compound	symmetry	case	theory	remark	surface energy [J/m²]
ZnGeN2	I-42d	(110) surface, 9.6 Å film	MACE-MPA-0 (machine-learned potential)	-	1.64
Zr2ZnC	Cmcm, No. 63	(0 0 1) surface, 6.8 Å film	r2SCAN	-	1.71
ZrNi2Si2	I4/mmm, No. 139	(1 0 0) surface, 9.3 Å film	HSE06	doubtful: it includes the strain energy of another functional's geometry	2.48
BaRu2Ge2	Fddd, No. 70	(0 1 0) surface, 10.5 Å film	GAM	doubtful: it includes the strain energy of another functional's geometry	1.21
TaPd3	Pmmn, No. 59	(1 0 0) surface, 11.3 Å film	PBEsol	-	2.05
Y5AsSb4	I4/mmm	(110) surface, 12.1 Å film	r2SCAN+rVV10	-	0.74
LaIrNi2	R3m, No. 160	(11-20) surface, 8.4 Å film	PBEsol	-	1.81
Pd2NiGe4	R-3m, No. 166	(10-11) surface, 9.9 Å film	HISS	doubtful: it includes the strain energy of another functional's geometry	0.84
ordered Mg0.5Cd0.5S0.5Se0.5	P3m1, No. 156	(11-20) surface, 10.4 Å film	mBEEF	doubtful: it includes the strain energy of another functional's geometry	0.43
Cs2CuAuBr6	I4/mmm, No. 139	(1 0 0) surface, 15.1 Å film	PET-OMAD-S+D3(BJ) (machine-learned potential)	-	0.32
CaRuSn	P4/nmm	(100) surface, 6.8 Å film	HSE06	doubtful: it includes the strain energy of another functional's geometry	1.28
BaCrS2	P4/nmm, No. 129	(0 0 1) surface, 9.0 Å film	r2SCAN	-	0.38